First-principles data

- polar orthorhombic HfO<sub>2</sub> [Pca2<sub>1</sub>], pair made of nitrogen replacing oxygen and aluminum replacing hafnium, charge +3, spin 1/2, on the O site with 3 Hf at a mean 2.10 Å, about C1 symmetry, nucleus: O with 1 Al at 1.89 Å and 3 Hf at 2.15 to 2.26 Å, 2.59 Å from the atom with the most spin: HSE06 hybrid DFT (remark: the electron may be partly the host's own) oxygen-17 hyperfine interaction tensor eigenvalue closest to zero 1.39 MHz, oxygen-17 hyperfine interaction tensor eigenvalue with the middle absolute value 1.61 MHz, ¹⁷O A-tensor eigenvalue of largest magnitude -4.79 MHz, core-polarization contribution to the ¹⁷O isotropic hyperfine coupling constant 1.38 MHz
- sapphire (Al<sub>2</sub>O<sub>3</sub>), pair made of lanthanum replacing aluminum and fluorine replacing oxygen, charge 0, spin 1/2, about C1 symmetry, nucleus: O with 4 Al at 1.86 to 1.98 Å, 1.9 Å from the atom with the most spin: HSE06 hybrid DFT (remark: this charge is never the stable one) oxygen-17 hyperfine interaction tensor eigenvalue closest to zero -55.7 MHz, oxygen-17 hyperfine interaction tensor eigenvalue with the middle absolute value -55.8 MHz, ¹⁷O A-tensor eigenvalue of largest magnitude -68.6 MHz, core-polarization contribution to the ¹⁷O isotropic hyperfine coupling constant 2.23 MHz